Simulation summary

We ran r²SCAN+D3(BJ) on VMo3Se8 (Pmm2) and found that its density of states within about 0.4 eV of the Fermi energy is 0.325 states/eV per atom.

When Ga2S5 (C2/m) is calculated with DFT-LDA, the ΔH_f is -0.48 eV atom⁻¹.

We ran HSE on the (1 0 0) surface plane of TcCs2Br4I2 (I4/mmm) (11.7 Å slab) and found that its density of states within about 0.2 eV of the Fermi energy is 0.516 states/eV per atom.

When Ru substituting for Mo in MoN (P3m1) (1 in 18) is calculated with MACE-MPA-0 (machine-learned potential), the substitution energy E_sub is 1.76 eV.

We ran r²SCAN on AgIn4AlTe8 (P-42m) and found that its cell length a is 6.278 Å and its c-axis lattice parameter is 12.55 Å.

We ran r²SCAN on Li4SiGeS6 (Cm) and found that its harmonic mean of the directional hole effective masses is 1.035 m_e, its median optical transition energy E_med is 7.290 eV and its ΔE_mix vs. Imm2 Li2GeS3 and Imm2 Li2SiS3 is -1.012 meV/atom.

We ran r²SCAN on neutral In on the Ag site (site 2 of 3) in In2Ag5Au (Pbam) (32-atom supercell, referenced to the pure elements) and found that its energy of formation is 0.29 eV.

We ran HSE on a neutral In vacancy defect in In2CoSc3 (P4/mmm) (24 atoms/cell) and found that its density of states within about 0.4 eV of the Fermi energy is 0.349 states/eV per atom, its spin polarization near the Fermi level is -1.36 %, its cell spin magnetic moment is 2.313 μ_B and its maximum site-projected spin moment is 1.802 μ_B.